First-principles data

- hydrogenated amorphous silicon, with 10% H (modelled as H12Si108), reaction Si-Si + HBr → Si-Br + H-Si of one molecule with one Si-Si bond, at one 2.33 Å bond picked for a low transition state, with the attacked Si bonded to 4 Si, and the leaving Si to 4 Si at angles of 89°, 111° and 134° to the bond, with the molecule beside it, before it reacts: r2SCAN+rVV10 (remark: a learned potential made the glass) separation between the attacked Si and the departing Si 2.35 angstrom, Si(attacked)–Br(molecule) distance 3.54 angstrom, separation between the incoming molecule's Br and the transferred H 1.46 angstrom, Si···H distance (leaving atom to transferred atom) 2.49 angstrom
- SiOₓ (amorphous, x = 1.75, cell formula Si40O70), reaction Si-Si + H2 → Si-H + H-Si of one molecule with one Si-Si bond, at one 2.37 Å bond picked for a low transition state and for a low product, with the attacked Si bonded to 3 O and 1 Si, and the leaving Si to 3 O and 1 Si at angles of 107°, 110° and 112° to the bond, in the product: r2SCAN+rVV10 (remark: the glass is a bond-switching model) separation between the attacked Si and the departing Si 3.52 angstrom, Si–H distance (attacked atom to the molecule's attacking atom) 1.46 angstrom, internuclear distance r between the attacking and transferred H atoms of the molecule 2.20 angstrom, Si···H distance (leaving atom to transferred atom) 1.45 angstrom